Task: estimate the DD-r2SCAN result for the Va<sub>Si</sub>–P<sub>Ge</sub> pair in zinc-blende SiGe [F-43m] (ordered alloy, total magnetic moment 0 μB for q = +1 and 1 μB for q = 0) (remark: such values missed their lab check).
Answer: Franck–Condon shift d<sub>FC</sub> in charge state +1, from the geometry of charge state 0 0.10 eV, Huang–Rhys factor in charge state +1, starting from the geometry of charge state 0 12, ħΩ (charge +1, +1/0 configuration coordinate) 9 meV, Franck–Condon shift d<sub>FC</sub> in charge state 0, from the geometry of charge state +1 0.09 eV, Huang–Rhys factor in charge state 0, starting from the geometry of charge state +1 9.8 and ħΩ (charge 0, +1/0 configuration coordinate) 9 meV

Task: estimate the rev-vdW-DF2 result for loss of one N atom from adsorbed CH<sub>2</sub>N(CH<sub>2</sub>)CH<sub>2</sub>CH<sub>2</sub>N to the surface, forming CH<sub>2</sub>CH<sub>2</sub>N(CH<sub>2</sub>)CH<sub>2</sub>* and N*, on Al-terminated Ni<sub>2</sub>Al<sub>3</sub>(10-11) (remark: this method missed its lab check).
Answer: activation energy (E<sub>a</sub>) relative to the adsorbed reactant state 1.35 eV

Q: What does r2SCAN+rVV10//rev-vdW-DF2 give for bond cleavage in Si<sub>2</sub>Cl<sub>6</sub>* giving SiCl<sub>2</sub>SiCl<sub>3</sub>* + Cl* on Si-terminated C54-TiSi<sub>2</sub>(111) after preadsorption of 5.1 I atoms nm⁻² (slab area 1.36 × 10⁻¹⁴ cm² per cell) (remark: the same calculation in rev-vdW-DF2 missed its lab check on clean surfaces' barriers; the layer rearranges into a higher form than its reference, and a lower one may exist; only an estimate, as no saddle converged; it binds differently on the clean surface)?
A: The coverage-induced shift of the transition-state energy from its clean-surface value, both relative to the gas phase is 1.99 eV.

Q: What does LAK on r2SCAN geometries give for an O atom (bonded to 1 In, 1 Ga and 1 Zn at 1.84 to 2.14 Å) in a-InGaZnO (In:Ga:Zn = 2:1:2) (undefected host, quenched structure no. 7) (remark: such values missed their lab check; a learned potential made the glass)?
A: The NQCC C_Q for ¹⁷O is 3.95 MHz.

Q: What does r2SCAN on r2SCAN+rVV10 geometries give for a surface Si atom (bonded to 3 Si, and to F of the adsorbate; 1.3 Å below the adsorbate-free surface's top heavy atom) beside reacted F2 (split into 2 × F (on Si)) on (111) face of silicon whose topmost atoms each carry a single chlorine atom (surface coverage 0.87 nm⁻²) (remark: other products may be lower)?
A: The Bader atomic charge q(Si) in the electronic ground state is 1.01 e and the net Bader charge of the core-ionized silicon atom, core-hole charge included is -0.15 e.

Q: What does ωB97X-D3(BJ) give for the transition state of the gas-phase protolysis Ta(OH)3I2 + H2O → Ta(OH)4I + HI (singlet path, step 1 of 2)?
A: The r(Ta–I) of the scissile bond is 3.70 Å, the bond order (Mayer) of the Ta–I bond broken on going from reactants to products is 0.25, the r(H–O) of the scissile bond is 1.01 Å, the bond order (Mayer) of the H–O bond broken on going from reactants to products is 0.81, the d(Ta–O) for the bond formed by the reaction is 2.21 Å and the Mayer bond index of the Ta-O bond that the reaction creates is 0.48.

Q: What does RPBE give for ordered C-for-N substitution (1 per 8 N sites) in TiN (titanium nitride) [Fm-3m] (neutral Ti8N7C cell of symmetry Fm-3m)?
A: The mean lattice parameter ⟨a⟩ (host-cell basis) is 4.283 Å.

Q: What does DD-PBE0 give for chlorine incorporated in place of oxygen in an amorphous In-Ga-O network (In-to-Ga ratio of 1 to 1) (O site with Ga–O = 1.83 Å and In–O = 2.09, 2.10 Å before defect formation) (remark: a learned potential made the glass; not checked against measurements; one site in one model; includes a lasting rearrangement of the glass)?
A: The ΔE<sub>rxn</sub> of O vacancy filling (½Cl<sub>2</sub> reference, charge 0 → +1, E<sub>F</sub> = E<sub>C</sub>, negative when favored) is -2.16 eV and the ΔE<sub>rxn</sub> of O vacancy filling (½Cl<sub>2</sub> reference, charge +2 → +1, E<sub>F</sub> = E<sub>C</sub>, negative when favored) is -2.32 eV.